Computed values

| Compound | Symmetry | Functional | Remark | Result |
|---|---|---|---|---|
| TiNiSn(110) (F-43m) with a TiAl(110) (P4/mmm) overlayer | - | r²SCAN+rVV10 | - | shortest distance across 2.42 Å; interface dipole -0.130 eV |
| ZnxCd1−xSe (x = 0.1875)/Zn0.375Cd0.25Mg0.375S0.0625Se0.9375 interface on a (001) InP substrate | - | HSE06 + SOC | - | electron barrier from the first layer into the second 0.614 eV; hole barrier from the first layer into the second 0.329 eV; calculated first layer's gap 1.46 eV; calculated second layer's gap 2.40 eV |
| Pm-3m BaZrO3(100) on I-42d MgGeP2(001) | - | r²SCAN+rVV10 with HSE06 band edges | - | valence offset (film less substrate) -3.01 eV; conduction offset (film less substrate) -0.417 eV |
| BaSnO3(100) (Pm-3m) with a TmNiSb(100) (F-43m) overlayer | - | r²SCAN+rVV10 | - | work of separation 2.00 J/m²; shortest distance across 1.90 Å; interface dipole 0.503 eV |
| GaAs/In0.625Al0.25Ga0.125As0.3125P0.6875 on GaAs(001) | - | HSE06 + SOC | - | electron barrier from the first layer into the second 0.0925 eV; hole barrier from the first layer into the second 0.318 eV; calculated first layer's gap 1.30 eV; calculated second layer's gap 1.72 eV |
| Cs2O(0001) (R-3m) with a HoMg(110) (Pm-3m) overlayer | - | r²SCAN+rVV10 | - | shortest distance across 4.21 Å; interface dipole 2.26 eV |
| cubic Ti3TaC4 | #221 | r2SCAN | - | bulk modulus 286 GPa |
| LaAlO3(0001) (R-3c)/BeO(0001)A (P63mc) | - | r²SCAN+rVV10 with HSE06 band edges | - | valence offset (film less substrate) -0.480 eV; conduction offset (film less substrate) -4.83 eV |
| BaHI(001) (P4/nmm) with a HfB2(10-11) (P6/mmm) overlayer | - | r²SCAN+rVV10 | this method failed a lab check: work of separation | work of separation 0.390 J/m² |
| orthorhombic La2ZnO4 | #62 | an optimally tuned hybrid (PBE-based, with a spin-orbit correction) | - | calculated excess of the least direct gap over the band gap, by the optimally tuned hybrid 0.04 eV |
| AlAs(001)/CoSi2 interface | - | r²SCAN with HSE06 band edges | this method failed a lab check: a barrier's change between two contacts on one III–V crystal; this method failed a lab check: a barrier's change between two nitrides or other such compounds on Si or Ge | electron barrier 0.931 eV; hole barrier 1.06 eV |
| Fm-3m PbS(110) on I-42d SiO2(110), fit 2 | - | r²SCAN+rVV10 with HSE06 band edges | - | valence offset (film less substrate) 3.72 eV; conduction offset (film less substrate) -3.67 eV |
| Ni3S2(01-12) (R32) deposited on Bi2MgO6(110) (P42/mnm) | - | r²SCAN+rVV10 with HSE06 band edges | this method failed a lab check: a barrier's change between two metals on one substrate | electron barrier -0.928 eV; hole barrier 2.00 eV |
| (102) tetragonal ThNiAs2 surface | #129 | r2SCAN | - | surface energy 1.05 J/m² |
| La2O3(110) (Ia-3) with a HfIr3(110) (Pm-3m) overlayer | - | r²SCAN+rVV10 | - | shortest distance across 2.04 Å; interface dipole 2.70 eV |
| Si(100) (Fd-3m) with a V2MoO8(100) (Cmm2) overlayer, fit 2 | - | r²SCAN+rVV10 | - | shortest distance across 1.71 Å |